{"compound": "Cs1 La2 Na1 Te4", "space_group": "P2/m, #10", "method": "HSE06", "cell volume per atom [Å³ per atom]": 40}
{"compound": "ordered GaTe0.5Se0.5", "space_group": "P-6m2, #187", "system": "uniaxial strain ε = -1.2% along [11-20]", "method": "vdW-DF2", "cell volume per atom [Å³ per atom]": 31}
{"compound": "BeZn4S4Te", "space_group": "R3m", "method": "HSEsol", "cell volume per atom [Å³ per atom]": 20}
{"compound": "W3CrSi2C6", "space_group": "P3m1", "method": "HSE06", "cell volume per atom [Å³ per atom]": 12}
{"compound": "ordered Sr0.5Ca0.5O", "space_group": "P-4m2, #115", "method": "r2SCAN+D4", "cell volume per atom [Å³ per atom]": 20}
{"compound": "Br1 Cl3 Cs1 Li2 Rb1", "space_group": "Cm, #8", "method": "MS1", "cell volume per atom [Å³ per atom]": 30}
{"compound": "In1 Mg3 Ni2 Rh2", "space_group": "Fmmm, #69", "system": "ε_biax = +1.5% in the (100) plane", "method": "PET-MAD-S 1.6 (machine-learned potential)", "cell volume per atom [Å³ per atom]": 15}
{"compound": "In5AlAs3Sb3", "space_group": "P3m1", "method": "PET-MAD-S 1.6 (machine-learned potential)", "cell volume per atom [Å³ per atom]": 31}